DFT-r2SCAN gives V_Al–2H complex near the interface of a-Al<sub>2</sub>O<sub>3</sub> on a-InGaZnO<sub>4</sub> (1.8 Å deep in a-Al<sub>2</sub>O<sub>3</sub>, measured from interface 1) (remark: one site in one model; includes a wider rearrangement of the stack; not checked against measurements) a binding energy relative to 2 separated H interstitials 5.2 Å deep in amorphous Al<sub>2</sub>O<sub>3</sub> (positive for binding), with the Fermi level at the a-InGaZnO<sub>4</sub> midgap of 2.57 eV and an E<sub>B</sub> (bound if positive) relative to 2 separate interstitial H atoms at 5.2 Å in a-Al<sub>2</sub>O<sub>3</sub>, for E<sub>F</sub> = E<sub>CBM</sub>(a-InGaZnO<sub>4</sub>) of 2.57 eV.